{"compound": "CuMnInSe3", "space_group": "Cm", "method": "r²SCAN+rVV10", "maximum integrated spin magnetization within an atomic sphere [μ_B]": 4.21}
{"compound": "K2MgWO2(PO4)2", "space_group": "P1, #1", "method": "r2SCAN meta-GGA", "O 2p orbital occupancy per atom": 5.0, "barycentre of the filled part of the O 2p band referenced to the valence band edge Ev [eV]": -2.58}
{"compound": "Pt4AgB", "space_group": "C2/c, #15", "method": "r2SCAN meta-GGA", "450 nm reflectance [%]": 51, "550 nm reflectance [%]": 58, "633 nm reflectance [%]": 62, "650 nm reflectance [%]": 63}
{"compound": "Ca2CrWO6", "space_group": "P-1, #2", "method": "r²SCAN+U", "formation energy per atom [eV per atom]": -2.8}
{"compound": "La2AgAu", "space_group": "P21/m, #11", "method": "r2SCAN meta-GGA", "mean La Bader volume [Å3]": 25.3, "mean Ag Bader volume [Å3]": 30.1, "mean Au Bader volume [Å3]": 31.9}
{"compound": "ScHfPd2", "space_group": "P4/mmm", "method": "r2SCAN meta-GGA", "density of states at the Fermi energy [per eV per atom]": 0.79}
{"compound": "BaAu(SeO3)2", "space_group": "C2/c, #15", "method": "HSE06 hybrid DFT", "computed bandgap energy [eV]": 2.3}
{"compound": "LaPd2Bi", "space_group": "P63/mmc, #194", "method": "r2SCAN meta-GGA", "mean net atomic charge of La from Bader analysis [e]": 1.59, "mean net atomic charge of Pd from Bader analysis [e]": -0.70, "mean net atomic charge of Bi from Bader analysis [e]": -0.20}
{"compound": "Rb2Cu2HfSe4", "space_group": "C2/m, #12", "method": "r²SCAN+rVV10", "energy above the convex hull [meV per atom]": 0.0, "E_coh [eV per atom]": 4.19, "D_calc [g/cm^3]": 6.10, "spin-orbit-corrected formation energy per atom [eV per atom]": -1.139}
{"compound": "La8P3SeS4", "space_group": "R-3m", "method": "r²SCAN+rVV10", "La 5d orbital occupancy per atom": 2.0, "La 4f orbital occupancy per atom": 0.2, "centre of gravity of the occupied La 4f states with respect to the Fermi energy [eV]": -2.48, "P 3p orbital occupancy per atom": 3.7, "centre of gravity of the occupied P 3p states with respect to the Fermi energy [eV]": -2.65, "Se 4p orbital occupancy per atom": 4.4}
{"compound": "Ba3Ti2VO9", "space_group": "C2/m, #12", "method": "r²SCAN+U shifted to the HSE06 gap", "refractive index n (λ → ∞)": 2.28, "ε_inf": 5.20, "index of refraction at 589 nm": 2.38, "long-wavelength birefringence": 0.042, "Δn at 589 nm": 0.048, "lowest photon energy with direct absorption coefficient α_dir ≥ 1 μm⁻¹ [eV]": 3.49}
{"compound": "Zr2CoGa2", "space_group": "C2/m, #12", "method": "r2SCAN meta-GGA", "stiffness coefficient c44 [GPa]": 95.4, "stiffness coefficient c55 [GPa]": 72.6, "stiffness coefficient c66 [GPa]": 68.6, "stiffness coefficient c15 [GPa]": -11.0, "stiffness coefficient c25 [GPa]": 11.3, "stiffness coefficient c35 [GPa]": 5.6}
{"compound": "Sc2Nb4Ga3C3", "space_group": "C2/c", "method": "r2SCAN meta-GGA", "free-carrier plasma frequency [eV]": 2.34, "root-mean-square Fermi velocity [×10⁵ m/s]": 2.37, "figure of merit ρ0λ [×10⁻¹⁶ Ω m²]": 23.1, "minimum plasma energy ħω_p [eV]": 2.04, "max. plasma freq. [eV]": 2.64, "ρλ along the most favorable axis [×10⁻¹⁶ Ω m²]": 18.1}
{"compound": "Pt5Cu4Al", "space_group": "P4/mmm, #123", "method": "r2SCAN meta-GGA", "distance between the nearest platinum and copper atoms [Å]": 2.57, "distance between the nearest platinum and aluminum atoms [Å]": 2.59}
{"compound": "VNi", "space_group": "Pmma", "method": "r2SCAN meta-GGA", "optical absorption per unit volume of a small spherical particle in water between 400 and 700 nm [μm²/μm³]": 9.0, "optical absorption per unit volume of a small spherical particle in water between 700 and 1350 nm [μm²/μm³]": 3.7}
{"compound": "C12H18CdN10O10P2", "space_group": "P-1", "method": "r²SCAN+rVV10", "mean Cd Bader volume [Å3]": 14.7, "mean C Bader volume [Å3]": 9.4, "mean P Bader volume [Å3]": 2.9, "mean O Bader volume [Å3]": 17.6, "mean N Bader volume [Å3]": 13.6, "mean H Bader volume [Å3]": 3.4}